First-principles data

formula	symmetry	system	functional	result
Cl2F2Mn	P2/c	pressurized to 4.5 GPa	r²SCAN+rVV10	lowest zone-centre optic mode frequency (negative when imaginary) 93.10 1/cm
MgHg3O4	P-43m	-	GGA-PBEsol	density of states N(E) averaged over approximately E_F ± 0.2 eV 0.246 states/eV per atom
AlKTe2	I4/mcm	-	HSE06 hybrid DFT	ΔE_f -0.93 eV atom⁻¹
Al2AsIn2PSb2	Fmm2	under uniaxial strain of +1% in the [100] direction	HSEsol	theoretical band gap 0.98 eV